DFT results

- N₂H₄* on Ru(101̄5) with C5H5 preadsorbed at 1.8 nm⁻², surface cell area 1.69 nm²: rev-vdW-DF2 smallest bond length between N of the adsorbate and Ru of the surface 2.20 Å, max. N-H bond length (adsorbate) 1.04 Å, nitrogen–nitrogen bond length in the adsorbate 1.46 Å